Simulation summary

- amorphous InGaZnO4 of low density (5.53 g/cm³), O atom (bonded to 2 Ga and 1 Zn; 3.28 Å from the defect) at interstitial H (charge -1; as H on metal; nearest metals Zn at 1.6 Å, Zn at 1.7 Å, Zn at 2.5 Å, Zn at 2.9 Å and Zn at 3.1 Å): DFT (r2SCAN) (remark: not checked against measurements; a learned potential made the glass; usually not the lowest form at this charge; includes a lasting rearrangement of the glass; without the cell's charged background, about 0.2 eV higher per unit of positive charge; with the core hole its sign may differ) initial-state contribution to the O 1s binding energy shift from the average over O atoms in the defect-free film 0.22 eV, initial-state ΔBE(O 1s) vs. the same atom without the defect 0.00 eV